- CuGe2O6Pb (space group No. 61): r²SCAN+U mean atomic volume 12.7 Å^3/atom
- Cr$_{5}$C$_{4}$N (space group No. 38): PBEsol formation enthalpy -0.29 eV/atom
- CdAs$_{2}$ (space group No. 98), temperature: 300, bands: hse06, carriers: holes, doping: 19: r²SCAN's bands fitted to HSE06's (with spin-orbit coupling) energy gap E$_{g}$ of the band structure used, at the HSE06+SOC level 0.93 eV
- Al$_{2}$GeTe (space group No. 122): r2SCAN G 33 GPa, tensile modulus 82 GPa
- YO (space group No. 225): PBEsol G 91 GPa, tensile modulus 230 GPa
- K$_{3}$SnBi$_{2}$ (space group No. 63), wavelength: 1064, thickness: 10: r²SCAN+rVV10 polarization contrast in reflectance at 1064 nm 80 points
- LiPtAl$_{2}$ (space group No. 225): r2SCAN G 69 GPa, tensile modulus 177 GPa
- Sr$_{4}$Bi$_{2}$Te (space group No. 122): r²SCAN+rVV10 bulk modulus 34 GPa
- ScSbTe$_{3}$ (space group No. 62): derived from AMSET without the carriers' screening of phonons (r²SCAN's bands fitted to HSE06's, with spin-orbit coupling), and from the phonons' Boltzmann equation (r²SCAN+rVV10) peak p-type ZT at 600 K with the lattice thermal conductivity scaled from 300 K 0.52
- BaAlON (space group Pbca): r²SCAN+rVV10 magnetization M 0.00 μ_B/atom
- PbSn$_{3}$O$_{8}$ (space group No. 3): G0W0 from r²SCAN (with r²SCAN's spin-orbit coupling added) computed min. direct gap (G0W0, incl. SOC) 2.49 eV, computed ΔE$_{g}$ (direct minus fundamental, SOC-corrected G0W0) 0.00 eV
- Mo$_{6}$IrGe (space group No. 200): r2SCAN density 11.48 g/cc, E$_{hull}$ (compound itself excluded from the hull) 21 meV atom⁻¹, atomization energy per atom 5.72 eV/atom, electronic DOS g(E$_{F}$) 0.47 per eV per atom
- Ta$_{3}$Ge$_{2}$ (space group No. 127): r2SCAN bulk modulus 204 GPa
- BCu2DyS4 (space group No. 152): r2SCAN (remark: 4f moments left out) magnetization M 0.00 μ_B/atom
- Hf2Bi (space group I4/mmm): Meep, on r²SCAN contrast for dense lines and spaces on the mask 93.1 %, reticle-induced offset in best focus between two pitches 8.1 nm
- Sc$_{3}$Hf$_{6}$Ir$_{6}$PdPt$_{2}$Bi$_{3}$Sb$_{6}$ (space group No. 44): r2SCAN mean atomic volume 21.4 Å^3/atom
- MgInAlS$_{4}$ (space group No. 82): r2SCAN bulk modulus 40 GPa
- Sm$_{3}$Bi$_{4}$ (001) (space group No. 129): r²SCAN+rVV10 work function φ 4.24 eV
- ZnIn$_{3}$AsSe$_{4}$ (space group No. 160): r²SCAN+rVV10 magnetization M 0.00 μ_B/atom
- HgCd3Sb3As2P3 (space group P21): HSE06 mean atomic volume 29.0 Å^3/atom
- ordered In$_{0.25}$Al$_{0.75}$Sb (space group No. 156): r²SCAN+rVV10 bulk modulus 54 GPa
- CsSn$_{2}$GeSb$_{3}$ (space group No. 62), temperature: 900, bands: hse06, carriers: electrons, doping: 19: perturbation theory (r²SCAN) ε$_{∞}$ used in AMSET 11.9
- Si$_{2}$BP (space group No. 122): an optimally tuned hybrid (PBE-based) computed difference between the minimum direct gap and the fundamental gap with the optimally tuned hybrid functional 0.00 eV, tuned percentage of short-range HF exchange 19.4 %, spread of the Wannier function used for tuning 1.90 Å²
- In5AsP4 (space group I-4), (120) surface: r²SCAN+rVV10 ionization energy 5.35 eV
- Na$_{2}$SnGeS$_{3}$ (space group No. 8): r2SCAN mean atomic volume 24.0 Å^3/atom
- HgPo (space group No. 58): r²SCAN+rVV10 formation enthalpy -0.03 eV/atom
- Li3Pd4Be16Al (space group P-43m): r2SCAN minimum plasma energy ħω_p over all directions 3.78 eV, intraband plasma frequency maximised over crystal directions 3.78 eV, a-axis plasma frequency 3.78 eV, plasma frequency ω$_{p}$ along b 3.78 eV, ħω_p,c 3.78 eV, v$_{F}$ (rms) 5.46 10⁵ m/s
- Mg$_{2}$ZrTa$_{2}$O$_{9}$ (space group No. 167): HSE06 magnetization M 0.00 μ_B/atom
- ilmenite-type CaSnO$_{3}$ (01$\bar{1}$2): r2SCAN surface energy 1.14 J/m2
- LiCuAsP$_{3}$ (space group No. 4), temperature: 300: r²SCAN+rVV10 κ$_{ph}$ ∥ c (300 K, BTE, r2SCAN) 5.15 W/m-K
- In$_{4}$ZrTiSe$_{10}$ (010) (space group No. 1): r²SCAN+rVV10 surface energy 0.36 J/m2
- antiperovskite Sc$_{3}$AlN: r2SCAN formation enthalpy -1.20 eV/atom